First-principles data

Cr2F5 (space group C2/c), neutral missing Cr atom (v_Cr) (6-fold site), Cr-rich case, periodic cell with 28 atoms by r²SCAN (remark: doubtful) → E_form 3.61 eV
SnSi5Ge6 (space group Pm), neutral Si vacancy (site 5 of 5), 24-atom cell, from the pure elements by GGA-PBEsol (remark: doubtful: it includes the strain energy of another functional's geometry) → E_form 2.30 eV